hydroxylated α-cristobalite SiO2(101) with 4.9 single silanols per nm², reaction O-InMe2* + O3 → O-InMe(CH2-OOOH)* (oxidant's insertion; following O-H* + InMe3 → O-InMe2* + CH4; the grafted In is bonded to one O and one OH of the surface), 1.63 nm² cell
functional: ωB97M-V//r2SCAN+rVV10
remark: not checked against measurements; one determinant describes ozone poorly
transition-state energy (relative to the separated reactants): 0.71 eV
reverse barrier: 2.82 eV